Calculated properties

Task: estimate the HSE06 result for Pt3PdLa6Ge4 (space group C2).
Answer: ΔH_f -1.08 eV per atom

In experiments on MnS2 (hauerite, Pa-3), the formation enthalpy is -223.8 kJ/mol (298 K).
Q: What does r2SCAN+rVV10 give for MnS2 (manganese disulfide) (space group P63mc)?
A: The ΔH_f is -0.86 eV per atom.

Q: What does PBEsol give for Al2Ga6P5Sb3 (space group R3m)?
A: The ΔH_f is -0.23 eV per atom.

Task: estimate the SevenNet-l3i5 (machine-learned potential) result for Ca3Cu2Ga9 (space group Immm).
Answer: ΔH_f -0.39 eV per atom

Task: estimate the r2SCAN+SOC result for Hg2ZnAu2Y2 (space group Cm) (remark: doubtful: it includes the strain energy of another functional's geometry).
Answer: ΔH_f -0.66 eV per atom

Q: What does PBEsol give for In2Zn2AgNaS6 (space group Pm)?
A: The ΔH_f is -0.67 eV per atom.

Task: estimate the PBEsol result for Sr3CaPd2Ni2As8 (space group Cm).
Answer: ΔH_f -0.77 eV per atom

Task: estimate the vdW-DF-cx result for a 2D form of TaNaBr6 (space group C2/m) (1 layer) (remark: doubtful: it includes the strain energy of another functional's geometry).
Answer: ΔH_f -1.29 eV per atom

Task: estimate the r²SCAN result for MgCu2Zn3O6 (space group P31m).
Answer: ΔH_f -1.43 eV per atom

Task: estimate the r²SCAN result for Sn2Cd2As3P (space group Fmm2).
Answer: ΔH_f -0.17 eV per atom

Task: estimate the HSE06 result for CdRbKCl2Br2 (space group Cmcm).
Answer: ΔH_f -1.64 eV per atom

Q: What does r2SCAN+D3(BJ)-ATM give for ReMo2WSe8 (space group Pm)?
A: The ΔH_f is -0.56 eV per atom.

Q: What does r²SCAN give for NbWMo2Si2Ge6 (space group Imm2)?
A: The ΔH_f is -0.14 eV per atom.

Task: estimate the r2SCAN+SOC result for Al6Cu2RuW (space group Amm2) (remark: doubtful: it includes the strain energy of another functional's geometry).
Answer: ΔH_f -0.21 eV per atom

Task: estimate the r2SCAN+D3(BJ)-ATM+SOC result for WPt4 (space group I4/m) (remark: doubtful: it includes the strain energy of another functional's geometry).
Answer: ΔH_f -0.24 eV per atom

Q: What does HSE06 give for Al4RhPt3 (space group Im-3m) (remark: doubtful: it includes the strain energy of another functional's geometry)?
A: The ΔH_f is -1.14 eV per atom.

Q: What does r²SCAN give for Rh2W (space group Pnma)?
A: The ΔH_f is -0.26 eV per atom.

Task: estimate the PET-OMat-S (machine-learned potential) result for Al4Fe5Cr (space group P4/mmm).
Answer: ΔH_f -0.26 eV per atom

Q: What does r²SCAN give for TlAg2NaSe2 (space group P-3m1)?
A: The ΔH_f is -0.51 eV per atom.

Task: estimate the LDA result for Hf2CSi (space group P63/mmc) (remark: doubtful: it includes the strain energy of another functional's geometry).
Answer: ΔH_f -0.86 eV per atom

Task: estimate the BEEF-vdW result for ZrTiMo2C4 (space group C2/m) (remark: doubtful: it includes the strain energy of another functional's geometry).
Answer: ΔH_f -0.45 eV per atom

Q: What does HSE06 give for Ag2Pd5Zr (space group I4/mmm) (remark: doubtful: it includes the strain energy of another functional's geometry)?
A: The ΔH_f is -0.59 eV per atom.

Q: What does HSE06 give for Co2TiZr2Si3 (space group Cmc21)?
A: The ΔH_f is -0.74 eV per atom.

Q: What does PBEsol give for AgCeSi2 (space group Cmcm)?
A: The ΔH_f is -0.54 eV per atom.

Q: What does PET-MAD-S 1.6 (machine-learned potential) give for TaNb3Ru12 (space group Im-3m)?
A: The ΔH_f is -0.16 eV per atom.

Task: estimate the HSE06 result for InZn2AgSr (space group Imm2) (remark: doubtful: it includes the strain energy of another functional's geometry).
Answer: ΔH_f -0.23 eV per atom

Q: What does r2SCAN+rVV10 give for Ta5AlSi2 (space group I4/mcm)?
A: The ΔH_f is -0.59 eV per atom.

Task: estimate the r2SCAN+SOC result for Zn2AgAu2Ca (space group P-3m1) (remark: doubtful: it includes the strain energy of another functional's geometry).
Answer: ΔH_f -0.45 eV per atom

Task: estimate the OFR2 result for V5Ba5O14 (space group P-3m1) (remark: doubtful: it includes the strain energy of another functional's geometry).
Answer: ΔH_f -2.83 eV per atom

Q: What does r²SCAN give for Cd3Zn3S4Se2 (space group P1)?
A: The ΔH_f is -0.82 eV per atom.

Task: estimate the r2SCAN+D3(BJ) result for Mo3TaSe4S2Te2 (space group Cm).
Answer: ΔH_f -0.73 eV per atom

Q: What does PBEsol give for BiHg4Ba4K4Sb3 (space group P-43m)?
A: The ΔH_f is -0.66 eV per atom.